DFT results

CuI(110) (F-43m)/Mg2V2O7(001) (P-1) heterojunction
functional: r2SCAN+rVV10 with HSE06 band edges
E_v(film) - E_v(substrate): 3.30 eV
E_c(film) - E_c(substrate): 1.64 eV

Pd(100) (Fm-3m) on top of SrGd2O4(001) (Pnma)
functional: r2SCAN+rVV10
shortest interatomic distance across the interface: 2.02 Å
interface dipole Δ: 1.31 eV

Cu2ZnSiS4(110) (Pmn2_1) on top of Ca4P2O(001) (I4/mmm), coincidence cell 2
functional: r2SCAN+rVV10
ideal work of separation (W_sep): 0.777 J/m²
shortest interatomic distance across the interface: 2.20 Å
interface dipole Δ: 0.947 eV

a-ZrO2/Cu3Ir interface
functional: DFT-r2SCAN
remark: a learned potential made the glass; this method failed a lab check: effective work function on HfO₂
effective work function: 4.09 eV

SrSe(100) (Fm-3m) on top of SrTiO3(100) (Pm-3m)
functional: r2SCAN+rVV10
ideal work of separation (W_sep): 0.630 J/m²
shortest interatomic distance across the interface: 2.58 Å
interface dipole Δ: -0.117 eV

CaSe(100) (Fm-3m) on top of SiO2(001) (I-42d)
functional: r2SCAN+rVV10
shortest interatomic distance across the interface: 2.18 Å

ZnSe(100) (F-43m)/Ba2ZnO3(001) (C2/c) heterojunction
functional: r2SCAN+rVV10 with HSE06 band edges
E_v(film) - E_v(substrate): 1.18 eV
E_c(film) - E_c(substrate): -0.944 eV

WSSe on MoS2
functional: r2SCAN+rVV10
interlayer adhesion energy: 17.9 meV/Å^2
d_int: 3.50 Å
interface dipole Δ: -0.0769 eV

CdSe(111)A (F-43m) on top of MoS2(0001) (P6_3/mmc)
functional: r2SCAN+rVV10
ideal work of separation (W_sep): 0.351 J/m²
shortest interatomic distance across the interface: 3.17 Å
interface dipole Δ: 0.136 eV

Al(100) (Fm-3m) on top of V8N(110) (P4_2/mnm), coincidence cell 3
functional: r2SCAN+rVV10
ideal work of separation (W_sep): 4.27 J/m²
shortest interatomic distance across the interface: 2.58 Å
junction contact potential: 0.470 eV

La4PS3 (I4/mmm, #139)
functional: DFT-r2SCAN
energy liberated by reaction with solid Al: 0.00 eV per Al atom
mass of Al taken up in step 1 relative to initial sample mass: 0.0 %

bilayer with HfSeS on top of GaGeTe
functional: r2SCAN+rVV10 with HSE06 band edges
remark: this method failed a lab check: barrier for holes
E_v(bottom layer) - E_v(top layer): 0.752 eV

Cr(100) (Im-3m) on top of Ag2BaGeS4(001) (I-42m)
functional: r2SCAN+rVV10
remark: this method failed a lab check: work of separation
ideal work of separation (W_sep): 1.98 J/m²

NbAs2(001) (C2/m) on top of Nb21S8(110) (I4/m), coincidence cell 2
functional: r2SCAN+rVV10
ideal work of separation (W_sep): 3.90 J/m²
shortest interatomic distance across the interface: 2.38 Å
junction contact potential: 1.45 eV

TiSe2(0001) (P-3m1) on top of AlGaN2(010) (Pmc2_1) [wurtzite (10-10)]
functional: r2SCAN+rVV10
remark: this method failed a lab check: work of separation
ideal work of separation (W_sep): 0.541 J/m²

film of ZrRu(110) (Pm-3m) on Gd2O3(110) (Ia-3)
functional: r2SCAN+rVV10 with HSE06 band edges
remark: this method failed a lab check: a barrier's change between two metals on one substrate; 4f levels left out
electron barrier height: 1.46 eV
hole barrier height: 3.93 eV

TiB2(0001) (P6/mmm) on top of AlAs(111)A (F-43m)
functional: r2SCAN+rVV10
shortest interatomic distance across the interface: 2.48 Å
interface dipole Δ: 1.07 eV

a-Ba0.7La0.3O1.15/GaN interface
functional: r2SCAN with hybrid band edges
remark: a learned potential made the glass; this method failed a lab check: barrier for electrons
conduction band offset (CBO, barrier for electrons): 1.23 eV

P-3m1 CaI2(0001) on F-43m GaSb(111)A
functional: r2SCAN+rVV10 with HSE06 band edges
E_v(film) - E_v(substrate): -2.24 eV
E_c(film) - E_c(substrate): 1.43 eV

Cu2SiSe3(010) (Cc) on top of Y3TaO7(100) (C222_1)
functional: r2SCAN+rVV10
ideal work of separation (W_sep): 0.977 J/m²
shortest interatomic distance across the interface: 1.64 Å
interface dipole Δ: 2.27 eV

Cu2ZnGeS4(001) (I-42m) on top of Sb2S3(100) (Pnma)
functional: r2SCAN+rVV10
ideal work of separation (W_sep): 0.361 J/m²
shortest interatomic distance across the interface: 2.24 Å
interface dipole Δ: 0.512 eV

BaAg2(011) (Imma) on top of Cu(110) (Fm-3m), coincidence cell 4
functional: r2SCAN+rVV10
ideal work of separation (W_sep): 1.92 J/m²
shortest interatomic distance across the interface: 2.49 Å
junction contact potential: -2.22 eV

Ni(111) (Fm-3m) on top of Cu(111) (Fm-3m)
functional: r2SCAN+rVV10
ideal work of separation (W_sep): 4.22 J/m²
shortest interatomic distance across the interface: 2.48 Å
junction contact potential: -0.0897 eV

Ru(0001)–baddeleyite-type HfO2(111) interface
functional: r2SCAN+rVV10 with HSE06 band edges
electron barrier height: 2.09 eV